Within hybrid DFT (HSE06), Hf3Se (Cmcm) is found to have a calculated band gap of 0.00 eV.
Within HSE06+D3, orthorhombic silicon(IV) sulfide (uniaxial strain ∥ [100]: -1.5%) is found to have a longest Si–neighbour distance in the first coordination sphere of 2.125 Å.
Within hybrid DFT (HSE06), tetragonal Na2Bi2O2SSe (P4mm) is found to have a calculated band gap of 1.61 eV.
monoclinic MoRh (P21/m) was studied in DFT (PBEsol) (remark: doubtful: it relaxed to a cell whose proportions differ from the given one's by over 8%), where its electronic DOS in a window of about ±0.2 eV centered on the Fermi energy equals 0.760 states/eV per atom, its Fermi velocity averaged over the Fermi surface equals 5.126 10⁵ m/s, its Drude ħω_p (rms average over x, y and z) equals 6.937 eV and its ⟨ρλ⟩ (orientational average) equals 6.386 10⁻¹⁶ Ω m².
Na2CdGeS4 (I-42m) was studied in DFT (r2SCAN), where its harmonic mean of the directional hole effective masses equals 1.146 m₀, its GH equals 13.13 GPa, its Hill Young's modulus EH equals 34.87 GPa, its C11 equals 46.38 GPa, its C12 equals 26.68 GPa and its C13 equals 14.27 GPa.
tetragonal europium dicarbide (EuC2) (I4/mmm) (biaxially strained by +1% in the (001) plane) was studied in DFT (PBEsol), where its maximum atom-resolved spin moment equals 6.506 μ_B, its strain energy equals 1.567 meV/atom and its average in-plane stress (σxx + σyy)/2 (tensile > 0) equals 1.590 GPa.
Within DFT (r2SCAN), cubic ScIrCo4 (F-43m) (remark: without LO-TO splitting) is found to have a top zone-centre optical mode of 335 cm-1.
Within DFT (PBEsol), MgTiPt2 (P4/mmm) is found to have a net spin moment of 0.07 μ_B/atom.